RPBE//r2SCAN+rVV10 gives the reaction Si3H8(g) → Si2H5* + SiH3* (dissociative adsorption; the two halves go to facing atoms of two dimer rows) at whichever two nearby dimer atoms give the lowest path (bare Ge and bare Ge) on clean Ge(001)-(2×1) (surface cell area 2.56 nm²) (remark: r2SCAN+rVV10 missed its lab check on barriers) an activation barrier (from the adsorbed state) of 0.65 eV, a transition-state energy (relative to the separated reactants) of 0.94 eV, a reverse barrier of 1.42 eV and an overall barrier (largest rise from any state to a later one) of 0.94 eV.

ωB97M-V//r2SCAN+rVV10 predicts that the reaction Si2H6(g) + H* → Si2H5* + H2(g) (exchange with a surface group; the molecule's Si atom gives one of its own H atoms to the leaving group, and takes the surface's) at a surface Ge atom next to Si on H-covered Si(001)-2×1 (2.36 nm² cell) (remark: not checked against measurements) has an activation barrier (from the adsorbed state) of 2.34 eV, a transition-state energy (relative to the separated reactants) of 1.85 eV, a reverse barrier (from the adsorbed products) of 2.37 eV and an overall barrier (largest rise from any state to a later one, desorption included) of 2.34 eV.

rev-vdW-DF2//r2SCAN+rVV10 gives the etch step *NbCl2 + *Cl → NbCl3(g) (the Nb is an adatom, and takes Cl from the terrace) on Nb(110) with 3.3 Cl/nm² on the terrace (surface unit cell of 1.23 nm²) (remark: not checked against measurements) an activation barrier of 0.53 eV and a reverse barrier (from the adsorbed products) of 0.07 eV.

optB88-vdW//r2SCAN+rVV10 gives the reaction Mo(NtBu)2(NMe2)2 → Mo(NtBu)2(NMe2)* + NMe2* (Mo(NtBu)2(NMe2)2 = bis(tert-butylimido)bis(dimethylamido)molybdenum) on bare Pt(111) (1.07 nm² cell) (remark: r2SCAN+rVV10 missed its lab check on barriers; its electronic state is in doubt; the saddle may be that of another motion) an activation barrier (from the adsorbed state) of 0.36 eV and a transition-state energy (relative to the separated reactants) of -2.76 eV.